Computed values

In-Ga-Zn oxide (amorphous, 5:1:3 metal atomic ratio), O atom (bonded to 2 In and 2 Zn; 3.15 Å from the defect) at an O vacancy (charge 0; the missing O was bonded to 3 In; nearest metals In at 2.0 Å, Zn at 2.2 Å, In at 2.4 Å, In at 2.5 Å and In at 2.9 Å) by LAK on r2SCAN geometries (remark: such values missed their lab check; a learned potential made the glass; the structure isn't a minimum in HSE06; it may ionize in a larger cell) → ¹⁷O QCC (C_Q) 2.90 MHz
atomic F adsorbed on α-quartz SiO2(10-10) with 7.6 vicinal silanols per nm², coverage 0.76 per nm² by r2SCAN+rVV10 → net Bader charge of the adsorbate -0.86 e, E_vac(after adsorption) − E_vac(before adsorption) 0.11 eV, unsigned net spin moment of the adsorbate by Hirshfeld population analysis 0.03 μB
2H-tungsten(IV) sulfide, W-site Mo, 2H polytype, at the measured lattice, charge 0, atom: S with 1 Mo at 2.40 Å and 2 W at 2.40 Å, 2.4 Å from the defect by HSE06 ΔSCF on r2SCAN geometries (remark: such values missed their lab check, which had only other elements) → S 2p binding energy shift with respect to the pristine bulk -0.06 eV
surface reaction CH3NC(CH)O* + O* ⟶ CH3NC(C)O* + OH* on the Ru(10-11) slab by harmonic transition-state theory on rev-vdW-DF2 (remark: this method missed its lab check on barriers) → log₁₀(k_1/s⁻¹), forward step, per site with θ = 1 for each adsorbed reactant, T = 200 °C 0.8, log₁₀(k_1/s⁻¹), forward step, per site with θ = 1 for each adsorbed reactant, T = 300 °C 3.0, log₁₀(k_1/s⁻¹), forward step, per site with θ = 1 for each adsorbed reactant, T = 400 °C 4.5, log10 k_b (s⁻¹ per site, unit coverages) at 300 °C 3.6
In-Ga-Zn oxide (amorphous, 1:1:2 metal atomic ratio), O atom (bonded to 1 In, 1 Ga and 2 Zn; 3.59 Å from the defect) at an O vacancy holding one H (charge -1; as H on metal; the missing O was bonded to 1 In and 2 Zn; nearest metals Zn at 1.9 Å, Zn at 2.3 Å, Zn at 2.9 Å, In at 2.9 Å and Zn at 3.3 Å) by r2SCAN meta-GGA (remark: not checked against measurements; a learned potential made the glass; it may ionize in a larger cell; metals trap two of the electrons, and in HSE06 such forms are almost never as stable as charge +1; includes a lasting rearrangement of the glass; without the cell's charged background, about 0.2 eV higher per unit of positive charge; with the core hole its sign may differ) → O 1s XPS binding energy shift (initial-state approximation) referenced to the mean of all O sites in the defect-free film 0.25 eV, defect-induced initial-state shift in the O 1s binding energy of the same atom 0.18 eV
In-Ga-Zn oxide (amorphous, 2:3:1 metal atomic ratio), O atom (bonded to 1 In and 2 Ga at 1.85 to 2.17 Å), defect-free, quenched sample 2 by LAK on r2SCAN geometries (remark: such values missed their lab check; a learned potential made the glass) → ¹⁷O QCC (C_Q) 5.07 MHz
rock-salt magnesium monoxide, Li interstitial defect, charge +1, no free-carrier scattering, 1e20 defects/cm³ by r2SCAN + T-matrix and Boltzmann transport (remark: this method missed its lab check on dopants that give free carriers; the defect's scattering is probably a little low) → lattice thermal conductivity at 300 K with defect scattering from force-constant changes only (defect mass neglected) 42.8 W/m·K
a-InGaZnO4 model prepared by cooling at 3 K/ps, O atom (bonded to 2 In, 1 Ga and 1 Zn; 3.27 Å from the defect) at an O vacancy holding one H (charge -1; as H on metal; the missing O was bonded to 1 Ga and 3 Zn; nearest metals Zn at 2.0 Å, Ga at 2.0 Å, In at 2.1 Å, Zn at 2.8 Å and Ga at 2.9 Å) by r2SCAN meta-GGA (remark: not checked against measurements; a learned potential made the glass; metals trap two of the electrons, and in HSE06 such forms are almost never as stable as charge +1; without the cell's charged background, about 0.2 eV higher per unit of positive charge; with the core hole its sign may differ) → O 1s XPS binding energy shift (initial-state approximation) referenced to the mean of all O sites in the defect-free film -0.38 eV, defect-induced initial-state shift in the O 1s binding energy of the same atom -0.30 eV
C2/m β-Ga2O3 with 2.5% Hf substitution on the Ga sublattice (9.5×10²⁰ dopants/cm³), periodic array of neutral dopants, site beside 6 O, at the undoped r2SCAN lattice, no spin-orbit coupling by TASK on r2SCAN geometries (remark: not checked against measurements) → mean energy E_d − E_v of the Hf-derived d level within the conduction band 6.70 eV, energy above the valence band edge of the bottom of the conduction-band Hf d level 6.27 eV, E_max(Hf d level in CB) − E_v 7.10 eV, fractional occupancy f of the Hf d resonance in the conduction band 0.0 %, Hf character of the Hf d level in the conduction band 52 %
the reaction Mo(CO)6(g) + 2 SiHCl3(g) + 2 H2(g) → MoSi2(s) + 6 CO(g) + 6 HCl(g) by CCSD(T) with measured sublimation enthalpies and rev-vdW-DF2's formation energy of the solid → heat of reaction at 298 K (ΔH) 5.37 eV
an extra Ru atom in hydrogenated amorphous carbon (a-C:H) with 36% H, Fermi level at mid-gap by DD-PBE0 on r2SCAN geometries (remark: not checked against measurements; the glass is a bond-switching model) → minimum-energy charge state q 0.00 e
reaction of SiF(SiH3)3 with H2O in water to give SiF(OH)(SiH3)2 and SiH4, undissociated molecules at 1 mol/L in pure water, no explicit solvent by PBE0-D3(BJ)/SMD//B3LYP-D4 (remark: checked against only a few measurements) → Gibbs free energy of reaction at 25 °C -79.6 kJ mol⁻¹
β-trisilicon tetranitride, Si-site Ge adjacent to N-site O, charge +1, on the N site with 3 Si at 1.73 Å by r2SCAN meta-GGA → 2-atom average of the N net atomic charge (Bader) at 3.1 Å from the defect center -2.33 e, 2-atom average of the N net atomic charge (Bader) at 3.5 Å from the defect center -2.33 e, Bader partial charge q on one nitrogen atom lying 3.6 Å from the defect center -2.33 e
the reaction Pt(CH3)* + O* → Pt(CH2)* + OH* on Pt(111) by r2SCAN+rVV10//rev-vdW-DF2 (remark: this method puts whole depositions too far uphill) → reaction energy with each species adsorbed separately 0.07 eV
amorphous In-Ga-Zn oxide (In:Ga:Zn = 1:4:1), O atom (neighbours Ga at 1.82 Å (which has 3 O), Ga at 1.84 Å (4 O); 2.78 Å from the defect) at an O vacancy (charge 0; the missing O was bonded to 1 In and 2 Ga; nearest metals Ga at 1.6 Å, Ga at 1.7 Å, In at 2.0 Å, Ga at 3.0 Å and Ga at 3.3 Å) by r2SCAN ΔSCF (remark: not checked against measurements; a learned potential made the glass) → ΔBE(O 1s) relative to the O mean in the defect-free film -0.46 eV
Zn and Hf co-doped wurtzite AlN (16.7% and 16.7% of cation sites, respectively), (0001) film at -1% biaxial strain, one quasi-random Al32Zn8Hf8N48 cell by r2SCAN+rVV10 → unit-cell volume per cation site 22.35 Å^3, c/a lattice parameter ratio 1.603, mean internal coordinate u 0.3827, half the trace of the in-plane stress tensor (tensile positive) -3.6 GPa